## the aqueous oxidation of the Si-Si bond of SiH3-SiH3 (a cluster model of silicon) by H2O2, 6 further explicit waters, etchant at 1 mol/L, an alternative to the lowest path found, one-step oxidation
LC-ωPBE-D3(BJ)/SMD//B3LYP-D4 results
remark: this method missed its lab check
free energy of activation ΔG_act (25 °C, max. rise from reactants or any prior minimum): 154.6 kJ/mol

## wet-etch hydrolysis of the Si-O bond of Si(CH2SiH3)(OH)2-OSiH3 by water with H3PO4 as helper (cluster stand-in for a low-k film or silane monolayer), with 3 extra explicit water molecules and 1 M etchant, via an associative route
ωB97M-V/C-PCM//B3LYP-D4 results
remark: this method missed its lab check
free energy of activation ΔG_act (25 °C, max. rise from reactants or any prior minimum): 103.4 kJ/mol
common logarithm of the transition-state theory (TST) rate per bond per second in 1 molar etchant at 25 °C: -5.3

## oxidation of the Ga–P bond in the GaP cluster model Ga(OH)2(H2O)-PH2 by H2O2 in aqueous solution, multistep oxidation, 1 extra explicit water, 1 M etchant
ωB97M-V/SMD//B3LYP-D4 results
remark: this method missed its lab check; B3LYP-D4 and ωB97M-V disagree, so the saddle may be misplaced; probably too high, as this functional overestimates saddles with a long O-O bond; the metal has fewer neighbors than in many solids, so may react far more easily than its film; the metal may hold too few waters; ωB97M-V's barriers on metals are below measured ones
free energy of activation ΔG_act (25 °C, max. rise from reactants or any prior minimum): 101.3 kJ/mol
common logarithm of the transition-state theory (TST) rate per bond per second in 1 molar etchant at 25 °C: -5.0

## Si–O scission by 2 HF(aq) in the Si(OSiH3)(OH)2-OH cluster representing SiO2, reactants plus 3 explicit H2O, preformed etchant complex conc. 1 M, associative mechanism
LC-ωPBE-D3(BJ)/SMD//B3LYP-D4 results
remark: this method missed its lab check
free energy of activation ΔG_act (25 °C, max. rise from reactants or any prior minimum): 62.3 kJ/mol
log10(k_Eyring/s⁻¹) per bond at 25 °C with 1 mol/L pre-associated etchant: 1.9

## the aqueous cleavage of the Si-Si bond of SiH-Si at a corner of a ten-atom cage cut from silicon and capped with H, as on a (111) face (a cluster model of silicon) by NH2O⁻, 3 further explicit waters, etchant at 1 mol/L, associative path
ωB97M-V/SMD//B3LYP-D4 results
remark: this method missed its lab check
free energy of activation ΔG_act (25 °C, max. rise from reactants or any prior minimum): 69.2 kJ/mol
common logarithm of the transition-state theory (TST) rate per bond per second in 1 molar etchant at 25 °C: 0.7
common logarithm of the per-bond second-order rate constant k2 in L mol⁻¹ s⁻¹ (Eyring theory, 25 °C, infinite dilution): 0.7

## the aqueous cleavage of the Ge-H bond of GeH(SiH3)2-H (a cluster model of SiGe) by OH⁻ with N(CH3)4⁺, 3 further explicit waters, etchant at 1 mol/L, its parts already together, an alternative to the lowest path found, direct path with no adduct
ωB97M-V/SMD//B3LYP-D4 results
remark: this method missed its lab check; ωB97M-V's barriers for Ge and SiGe are far above those from measured etch rates
free energy of activation ΔG_act (25 °C, max. rise from reactants or any prior minimum): 124.9 kJ/mol

## F⁻ attack on an InF2(H2O)-NHIn(OH)2(H2O) cluster representing InN with In–N bond rupture in aqueous medium, extra explicit waters: 3, etchant: 1 M, path: new group binds to the metal first
ωB97M-V/C-PCM//B3LYP-D4 results
remark: this method missed its lab check; the metal has fewer neighbors than in many solids, so may react far more easily than its film; the metal may hold too few waters; ωB97M-V's barriers on metals are below measured ones; forms with a further bridge, which can be much lower, were left out
free energy of activation ΔG_act (25 °C, max. rise from reactants or any prior minimum): 78.8 kJ/mol
common logarithm of the transition-state theory (TST) rate per bond per second in 1 molar etchant at 25 °C: -1.0

## aqueous cleavage of the Si-C bond of SiF3-C≡CH (a cluster model of a low-k film, as made or after a plasma) by OH⁻, with 3 extra explicit water molecules and 1 M etchant, via an associative route
LC-ωPBE-D3(BJ)/SMD//B3LYP-D4 results
remark: this method missed its lab check
free energy of activation ΔG_act (25 °C, max. rise from reactants or any prior minimum): 96.4 kJ/mol
common logarithm of the transition-state theory (TST) rate per bond per second in 1 molar etchant at 25 °C: -4.1

## GeH3–SiH3 + H2O (aqueous Ge–Si cleavage assisted by NH3, SiGe cluster model), direct mechanism with no adduct intermediate, 3 additional explicit waters, etchant concentration 1 mol/L
r²SCAN-D4/SMD//B3LYP-D4 results
remark: this method missed its lab check; rough, as its top isn't a saddle; ωB97M-V's barriers for Ge and SiGe are far above those from measured etch rates
free energy of activation ΔG_act (25 °C, max. rise from reactants or any prior minimum): 151.3 kJ/mol
common logarithm of the transition-state theory (TST) rate per bond per second in 1 molar etchant at 25 °C: -13.7

## the aqueous oxidation of the Si-Si bond of SiH(SiH3)(OH)-SiH3 (a cluster model of silicon) by H2SO5, 3 further explicit waters, etchant at 1 mol/L, its parts already together, multistep oxidation
LC-ωPBE-D3(BJ)/SMD//B3LYP-D4 results
remark: this method missed its lab check
free energy of activation ΔG_act (25 °C, max. rise from reactants or any prior minimum): 110.3 kJ/mol
log10(k_Eyring/s⁻¹) per bond at 25 °C with 1 mol/L pre-associated etchant: -6.5

## aqueous-phase silicon–nitrogen bond scission by two HF in silicon nitride modeled as the Si(NHSiH3)2(NH2)-NH2 cluster, reactants plus 3 explicit H2O, preformed etchant complex conc. 1 M, associative mechanism
r²SCAN-D4/SMD//B3LYP-D4 results
remark: this method missed its lab check; ωB97M-V's Si-N barriers are far below those from measured etch rates
free energy of activation ΔG_act (25 °C, max. rise from reactants or any prior minimum): 38.0 kJ/mol
log10(k_Eyring/s⁻¹) per bond at 25 °C with 1 mol/L pre-associated etchant: 6.1

## aqueous-phase Ge–Ge cleavage reaction of GeH2(GeH3)-GeH3 (a cluster model for Ge) with HF, direct mechanism with no adduct intermediate, 4 additional explicit waters, etchant concentration 1 mol/L
LC-ωPBE-D3(BJ)/SMD//B3LYP-D4 results
remark: this method missed its lab check; a structure keeps a stray imaginary mode; ωB97M-V's barriers for Ge and SiGe are far above those from measured etch rates
free energy of activation ΔG_act (25 °C, max. rise from reactants or any prior minimum): 163.0 kJ/mol
common logarithm of the transition-state theory (TST) rate per bond per second in 1 molar etchant at 25 °C: -15.8

## H3O⁺-assisted hydrolysis of Zr(OH)3–OZr(OH)3 (a cluster mimicking ZrO2) at the Zr–O bond in water, no further explicit waters, etchant at 1 mol/L, hydrolysis
r²SCAN-D4/SMD//B3LYP-D4 results
remark: this method missed its lab check; the metal has fewer neighbors than in many solids, so may react far more easily than its film; the metal may hold too few waters; with so few waters the barrier may be far off; ωB97M-V's barriers on metals are below measured ones; forms with a further bridge, which can be much lower, were left out
free energy of activation ΔG_act (25 °C, max. rise from reactants or any prior minimum): 58.4 kJ/mol
common logarithm of the transition-state theory (TST) rate per bond per second in 1 molar etchant at 25 °C: 2.6

## Si-H oxidation of SiF3-H by ClO⁻(aq), 3 additional explicit water molecules, 1 M etchant, stepwise oxidation, alternative to the lowest pathway found
ωB97M-V/C-PCM//B3LYP-D4 results
remark: this method missed its lab check; rough, as a constrained structure stands in for a saddle; only the oxidant's O transfer was searched, and its Cl transfer may be much faster
free energy of activation ΔG_act (25 °C, max. rise from reactants or any prior minimum): 70.7 kJ/mol

## Ge–H bond of Ge(SiH3)3–H, a SiGe cluster model, cleaved by water with NH3 assisting, in water, direct mechanism with no adduct intermediate, 3 additional explicit waters, etchant concentration 1 mol/L
LC-ωPBE-D3(BJ)/SMD//B3LYP-D4 results
remark: this method missed its lab check; ωB97M-V's barriers for Ge and SiGe are far above those from measured etch rates
free energy of activation ΔG_act (25 °C, max. rise from reactants or any prior minimum): 144.9 kJ/mol
common logarithm of the transition-state theory (TST) rate per bond per second in 1 molar etchant at 25 °C: -12.6

## the aqueous oxidation of the Ge-Si bond of GeH2(SiH3)-SiH3 (a cluster model of SiGe) by H2O2, 4 further explicit waters, etchant at 1 mol/L, multistep oxidation
PBE0-D3(BJ)/SMD//B3LYP-D4 results
remark: this method missed its lab check; ωB97M-V's barriers for Ge and SiGe are far above those from measured etch rates
free energy of activation ΔG_act (25 °C, max. rise from reactants or any prior minimum): 107.2 kJ/mol
common logarithm of the transition-state theory (TST) rate per bond per second in 1 molar etchant at 25 °C: -6.0

## water attack on the SiN_x model cluster Si(NH2)3-NH2 in the aqueous phase with rupture of the Si–N bond, neat H₂O, associative path, 4 added explicit H₂O
DLPNO-CCSD(T)/CBS//B3LYP-D4 plus ωB97M-V/SMD solvation results
remark: this method missed its lab check; ωB97M-V's Si-N barriers are far below those from measured etch rates
free energy of activation ΔG_act (25 °C, max. rise from reactants or any prior minimum): 84.6 kJ/mol
common logarithm of the transition-state theory (TST) rate per bond per second in pure water at 25 °C: -2.0

## the aqueous cleavage of the Si-Si bond of SiH(OH)-SiH2 in the ring SiH(OH)(SiH2)5 (a cluster model of amorphous silicon) by water, 3 further explicit waters, in pure water, an alternative to the lowest path found, associative path
ωB97M-V/C-PCM//B3LYP-D4 results
remark: this method missed its lab check; the vibrations don't confirm a saddle
free energy of activation ΔG_act (25 °C, max. rise from reactants or any prior minimum): 102.1 kJ/mol

## In–P bond cleavage in In(OH)2(H2O)-PH2 (a cluster model of InP) by OH⁻ in aqueous solution, 2 extra explicit water molecules, etchant 1 M, non-lowest alternative pathway, hydrolysis route
DLPNO-CCSD(T)/CBS//B3LYP-D4 plus ωB97M-V/SMD solvation results
remark: this method missed its lab check; the vibrations don't confirm a saddle; the metal has fewer neighbors than in many solids, so may react far more easily than its film; the metal may hold too few waters; ωB97M-V's barriers on metals are below measured ones
free energy of activation ΔG_act (25 °C, max. rise from reactants or any prior minimum): 119.4 kJ/mol

## the aqueous cleavage of the In-N bond of In(OH)2(H2O)-NH2 (a cluster model of InN) by H3PO4, 3 further explicit waters, etchant at 1 mol/L, a path on which the metal first binds the new group
r²SCAN-D4/SMD//B3LYP-D4 results
remark: this method missed its lab check; the metal has fewer neighbors than in many solids, so may react far more easily than its film; the metal may hold too few waters; ωB97M-V's barriers on metals are below measured ones
free energy of activation ΔG_act (25 °C, max. rise from reactants or any prior minimum): 55.4 kJ/mol
common logarithm of the transition-state theory (TST) rate per bond per second in 1 molar etchant at 25 °C: 3.1

## aqueous oxidation of the Si-B bond of SiH2(OH)-BH3⁻ (a cluster model of boron-doped silicon) by H2O2 with F⁻, 3 additional explicit water molecules, 1 M preassociated etchant, single-step oxidation
ωB97M-V/C-PCM//B3LYP-D4 results
remark: this method missed its lab check; continuum solvation is poor at so high a charge
free energy of activation ΔG_act (25 °C, max. rise from reactants or any prior minimum): 137.6 kJ/mol
log10(k_Eyring/s⁻¹) per bond at 25 °C with 1 mol/L pre-associated etchant: -11.3

## HF2⁻-mediated Si–N bond breaking in the SiF3-N(SiH3)2 cluster model of silicon nitride in water, 1 M etchant, 2 more waters treated explicitly, associative channel, distinct from the lowest-lying path found
r²SCAN-D4/SMD//B3LYP-D4 results
remark: this method missed its lab check; ωB97M-V's Si-N barriers are far below those from measured etch rates
free energy of activation ΔG_act (25 °C, max. rise from reactants or any prior minimum): 25.1 kJ/mol

## the aqueous cleavage of the Si-O bond of SiF3-OSiH3 (a cluster model of SiO2) by F⁻, no further explicit waters, etchant at 1 mol/L, associative path
LC-ωPBE-D3(BJ)/SMD//B3LYP-D4 results
remark: this method missed its lab check; rough, as its top isn't a saddle; with so few waters the barrier may be far off
free energy of activation ΔG_act (25 °C, max. rise from reactants or any prior minimum): 154.6 kJ/mol
common logarithm of the transition-state theory (TST) rate per bond per second in 1 molar etchant at 25 °C: -14.3

## Ga–O bond cleavage in GaCl2(H2O)-OGa(OH)2(H2O) (a cluster model of Ga2O3) by HF2⁻ in aqueous solution, extra explicit waters: 3, etchant: 1 M, path: new group binds to the metal first
ωB97M-V/SMD//B3LYP-D4 results
remark: this method missed its lab check; another path, with a much lower barrier, may be taken instead; the metal has fewer neighbors than in many solids, so may react far more easily than its film; the metal may hold too few waters; ωB97M-V's barriers on metals are below measured ones; forms with a further bridge, which can be much lower, were left out
free energy of activation ΔG_act (25 °C, max. rise from reactants or any prior minimum): 29.5 kJ/mol
common logarithm of the transition-state theory (TST) rate per bond per second in 1 molar etchant at 25 °C: 7.6

## the aqueous cleavage of the Si-C bond of Si(OH)2F-CH3 (a cluster model of a low-k organosilicate) by two HF, 3 further explicit waters, etchant at 1 mol/L, its parts already together, a second alternative to the lowest path found, associative path
ωB97M-V/C-PCM//B3LYP-D4 results
remark: this method missed its lab check
free energy of activation ΔG_act (25 °C, max. rise from reactants or any prior minimum): 161.7 kJ/mol

## Si-Si oxidation in the Si(SiH3)(OH)2-SiH3 silicon cluster model by H2SO5(aq), 3 additional explicit water molecules, 1 M preassociated etchant, single-step oxidation
ωB97M-V/C-PCM//B3LYP-D4 results
remark: this method missed its lab check
free energy of activation ΔG_act (25 °C, max. rise from reactants or any prior minimum): 97.1 kJ/mol
log10(k_Eyring/s⁻¹) per bond at 25 °C with 1 mol/L pre-associated etchant: -4.2

## aqueous cleavage of the Si-O bond of Si(OH)2-O in the ring Si(OH)2O(SiH2O)4 (a cluster model of SiO2) by HF with HCl, associative mechanism, not the lowest pathway located, 3 additional explicit waters, preformed etchant complex at 1 mol/L
LC-ωPBE-D3(BJ)/SMD//B3LYP-D4 results
remark: this method missed its lab check
free energy of activation ΔG_act (25 °C, max. rise from reactants or any prior minimum): 61.1 kJ/mol

## aqueous cleavage of the Si-P bond of SiF3-PH2 (a cluster model of phosphorus-doped silicon) by F⁻, with 3 extra explicit water molecules and 1 M etchant, via an associative route
r²SCAN-D4/SMD//B3LYP-D4 results
remark: this method missed its lab check
free energy of activation ΔG_act (25 °C, max. rise from reactants or any prior minimum): 43.2 kJ/mol
common logarithm of the transition-state theory (TST) rate per bond per second in 1 molar etchant at 25 °C: 5.2

## aqueous cleavage of the B-O bond of BF2-OSi(OH)3 (a cluster model of borosilicate glass) by OH⁻ with N(CH3)4⁺, reactants plus 3 explicit H2O, preformed etchant complex conc. 1 M, associative mechanism
PBE0-D3(BJ)/SMD//B3LYP-D4 results
remark: this method missed its lab check
free energy of activation ΔG_act (25 °C, max. rise from reactants or any prior minimum): 92.6 kJ/mol
log10(k_Eyring/s⁻¹) per bond at 25 °C with 1 mol/L pre-associated etchant: -3.4

## aqueous-phase Si–Cl cleavage through HF attack on a Si(SiH3)3–Cl cluster representing silicon after halogen etching, with 2 extra explicit water molecules and 1 M etchant, via an associative route
PBE0-D3(BJ)/SMD//B3LYP-D4 results
remark: this method missed its lab check
free energy of activation ΔG_act (25 °C, max. rise from reactants or any prior minimum): 68.7 kJ/mol
common logarithm of the transition-state theory (TST) rate per bond per second in 1 molar etchant at 25 °C: 0.8

## aqueous cleavage of the Si-N bond of SiCl(OH)2-NHSiH3 (a cluster model of nitride with leftover Cl) by H2PO4⁻, with 3 extra explicit water molecules and 1 M etchant, via an associative route
PBE0-D3(BJ)/SMD//B3LYP-D4 results
remark: this method missed its lab check; ωB97M-V's Si-N barriers are far below those from measured etch rates
free energy of activation ΔG_act (25 °C, max. rise from reactants or any prior minimum): 21.0 kJ/mol
common logarithm of the transition-state theory (TST) rate per bond per second in 1 molar etchant at 25 °C: 9.1

## Y–O bond cleavage in YCl2(H2O)-OY(OH)2(H2O) (a cluster model of Y2O3) by OH⁻ in aqueous solution, hydrolysis reaction, 3 additional explicit waters, etchant concentration 1 mol/L
ωB97M-V/C-PCM//B3LYP-D4 results
remark: this method missed its lab check; the metal has fewer neighbors than in many solids, so may react far more easily than its film; the metal may hold too few waters; ωB97M-V's barriers on metals are below measured ones; forms with a further bridge, which can be much lower, were left out
free energy of activation ΔG_act (25 °C, max. rise from reactants or any prior minimum): 51.2 kJ/mol
common logarithm of the transition-state theory (TST) rate per bond per second in 1 molar etchant at 25 °C: 3.8